Simulation summary

Formula & System & Functional & Wiberg bond order from Zr to the ligand's sulfuryl O & Minimum zirconium–hydroxide Wiberg bond index & Maximum Zr–OH Wiberg bond index & Lowest Zr–O(H2O) WBI & Largest Zr–O(water) Wiberg bond index \\
\hline
water-solvated [Zr(H2NSO3)(OH)3(H2O)3] complex & capped octahedral, singlet, ligand bound by 1 sulfuryl O; ligand, in any protonation state: sulfamate & ωB97M-V/SMD//B3LYP-D4 with no outer waters & 0.34 & 0.79 & 0.82 & 0.29 & 0.31 \\